Calculated properties

Calculations on Cr on Zr's site in orthorhombic-I ZrO2 (space group Pbca) with r2SCAN with HSE06 band edges yield a (−1/−2) thermodynamic transition level above the valence band edge of 4.50 eV and a (−1/−2) thermodynamic transition level below the conduction band edge of 0.88 eV.